- the aqueous cleavage of the Si-O bond of Si(OSi(OH)3)2F-OSi(OH)3 (a cluster model of SiO2) by OH⁻, 3 further explicit waters, etchant at 1 mol/L, associative path: ωB97M-V/SMD//B3LYP-D4 (remark: this method missed its lab check) ΔG(separated reactants → reactant complex) at 25 °C -51.0 kJ/mol, free energy of TS1 (Si–O formation with H transfer) relative to the isolated reactants at 25 °C 5.6 kJ/mol, ΔG(separated reactants → intermediate adduct) at 25 °C -40.4 kJ/mol, Gibbs free energy change ΔG on going from the separated reactants to the second TS (Si–O scission) at 25 °C -14.1 kJ/mol, relative Gibbs energy of the post-reaction complex (25 °C, separated reactants as zero) -41.8 kJ/mol
- homogeneous gas reaction in which TaBr5 and Al(CH3)2Cl swap ligands to yield TaBr4Cl and Al(CH3)2Br: ωB97M-V//ωB97X-D3(BJ) (remark: not checked against measurements) Δ_rH(298 K) -3.4 kJ/mol, ΔG_r at 1 bar and 100 °C -6.2 kJ/mol, ΔG_r at 1 bar and 200 °C -7.1 kJ/mol, ΔG_r at 1 bar and 300 °C -8.0 kJ/mol, ΔG_r at 1 bar and 400 °C -8.9 kJ/mol